Within rev-vdW-DF2, the transition state for diffusion of P into the Si-terminated CoSi2(111) surface (2.0 P atoms/nm², between its most stable site up to 2.58 Å deep and that 2.58 to 5.16 Å deep) (remark: a whole plane shifted sideways, so it may depend on the slab's size; the saddle leads to a state with a displaced host atom) is found to have a frequency ν of the softer of the two P vibrations perpendicular to the diffusion path, host held fixed of 284 cm-1.